crystal & system & functional & remark & isotropic part of the ⁸⁹Y hyperfine tensor [MHz] & A$_{dip}$(⁸⁹Y) (A∥ = A$_{iso}$ + 2A_dip) [MHz] \\
\hline
cubic Y$_{2}$O$_{3}$ & Si incorporated on the Y sublattice (SiY), charge +2, spin 1/2, on the Y site with 6 O at a mean 2.28 Å, about C1 symmetry, nucleus: Y with 6 O at 2.21 to 2.48 Å, 2.23 Å from the atom with the most spin & DD-PBE0 on HSE06 geometries & the isotropic part lacks core polarization & 8.58 & 0.17 \\